Computed values

Formula & Space group & System & Functional & Remark & Result \\
\hline
trigonal K₂CsAt₃ & P-3m1 & (10-10) facet, 4.5 Å film & PET-MAD-S 1.6+D3(BJ) (machine-learned potential) & - & surface energy 0.23 J/m² \\
cubic CuSbTe & P2₁3 & I_{Te} center, 1 in 8 & PET-OMAD-S (machine-learned potential) & - & substitution energy 0.17 eV \\
AgAl2In3Se8 & P-4 & - & PET-OMAD-S+D3(BJ) (machine-learned potential) & - & bulk modulus 45 GPa \\
CrPd2Au6 & C2/m & (100) surface, 11.5 Å film & DFT-LDA & not the ground state & calculated band gap 0.00 eV \\
hexagonal AlNiTh & P-62m & (10-10) facet, 18.0 Å film & MGGAC & - & work function 2.90 eV \\
cubic Al₂Y₆N & Fm-3m & - & r²SCAN+D3(BJ) & - & density of states within about 0.4 eV of the Fermi level 0.738 states/eV per atom \\
tetragonal Co₂YSi₂ & I4/mmm & (100) facet, 5.7 Å film & SCAN+rVV10 & - & calculated band gap 0.00 eV \\
TaNbN2 & Imm2 & Zr substituting for Nb, 20% Zr & DFT (r2SCAN) & - & calculated widest gap near the Fermi level 0.559 eV; calculated gap between filled and empty levels 0.000 eV \\
monoclinic Bi₂STeI₂ & Pm & ultrathin sheet, 1 layer & HSE06+D3 & - & cleavage energy 0.16 J/m² \\
CdZn3Se2Te2 & Cm & - & DFT (PBEsol) & - & energy of formation -0.50 eV per atom \\
hexagonal AuPd₂Y₃Mg₃ & P-62m & - & r²SCAN+SOC & - & energy of formation -0.72 eV per atom \\
orthorhombic LiO & Pnma & (001) facet, 15.4 Å film & hybrid DFT (HSE06) & - & mean distance to the nearest neighbour 1.717 Å; distance between the film's outermost nuclei 13.63 Å; shortest distance between two atoms 1.464 Å \\
Al₂InZn₂ & - & film, in (100) orientation,, about 10 Å thick (on the ordered crystal's own axes), with Tl for the outermost In & hybrid DFT (HSE06) & - & calculated band gap 0.00 eV \\
Ni4Zn & I4/m & (110) surface, 3.9 Å film & hybrid DFT (HSE06) & doubtful: the cells may be in different spin or electronic states, so their differences needn't come from the stated change & net moment 0.73 μB per atom \\
tetragonal PbTe₃ & P4/nmm & Se_{Te} center (next to 6 Te), 1 in 24 & DFT-LDA & - & density of states within about 0.4 eV of the Fermi level 0.446 states/eV per atom \\
cubic SnCo₄Mn₄Ti₄Ge₃ & P-43m & - & DFT (r2SCAN) & doubtful: the gap is so narrow that the bands may be inverted & hole mass (harmonic mean over directions) 0.415 m_e \\